Calculated properties

* Cu2Sb-type MnAlGe, +0.5% [100] uniaxial strain: optB88-vdW mean density of states in a window of roughly ±0.2 eV centred on EF 0.549 states/eV per atom, DOS spin polarization near EF -53.75 %, max. atomic spin moment ms 1.738 Bohr magnetons [observed: unstrained MnAlGe (Cu2Sb type, P4/nmm): ordered moment = 1.7 μB (for Mn, M(I) site)]
* TaMo8 (space group I4/mmm), +1% biaxial strain in the (100) plane: r2SCAN mean density of states in a window of roughly ±0.2 eV centred on EF 0.522 states/eV per atom, E_strain 4.731 meV atom⁻¹, ⟨σ∥⟩ (tension positive) 5.037 GPa